La2Ag2Zn in C2/m | r2SCAN | elastic stiffness constant C44 14.0 GPa | elastic stiffness constant C55 12.2 GPa | elastic stiffness constant C66 10.7 GPa | elastic stiffness constant C15 0.3 GPa | elastic stiffness constant C25 4.9 GPa | elastic stiffness constant C35 0.5 GPa
Ti₄Ir₅In in No. 123 | r2SCAN (remark: elastically unstable) | elastic stiffness constant C11 149 GPa | elastic stiffness constant C12 364 GPa | elastic stiffness constant C13 159 GPa | elastic stiffness constant C33 301 GPa | elastic stiffness constant C44 82.9 GPa | elastic stiffness constant C66 86.2 GPa
Ti₂CuAu in No. 99 | r2SCAN | elastic stiffness constant C11 205 GPa | elastic stiffness constant C12 125 GPa | elastic stiffness constant C13 122 GPa | elastic stiffness constant C33 226 GPa | elastic stiffness constant C44 89.6 GPa | elastic stiffness constant C66 108 GPa
AgZrO(PO₄) in No. 15 | r2SCAN | elastic stiffness constant C11 101 GPa | elastic stiffness constant C12 80.0 GPa | elastic stiffness constant C13 46.5 GPa | elastic stiffness constant C22 258 GPa | elastic stiffness constant C23 98.2 GPa | elastic stiffness constant C33 165 GPa
Zn₂CrWO₆ in No. 14 | r2SCAN+U | elastic stiffness constant C11 359 GPa | elastic stiffness constant C12 171 GPa | elastic stiffness constant C13 130 GPa | elastic stiffness constant C22 377 GPa | elastic stiffness constant C23 134 GPa | elastic stiffness constant C33 353 GPa
Y₅Sn₂Bi₂ in No. 64 | r2SCAN+rVV10 | elastic stiffness constant C44 32.6 GPa | elastic stiffness constant C55 39.2 GPa | elastic stiffness constant C66 16.9 GPa
Co₂Ge₃ in No. 15 | r2SCAN | elastic stiffness constant C44 93.7 GPa | elastic stiffness constant C55 116 GPa | elastic stiffness constant C66 61.4 GPa | elastic stiffness constant C15 23.4 GPa | elastic stiffness constant C25 -14.0 GPa | elastic stiffness constant C35 5.2 GPa
ScPd₂Zn₂ in No. 12 | r2SCAN (remark: elastically unstable) | elastic stiffness constant C46 -29.5 GPa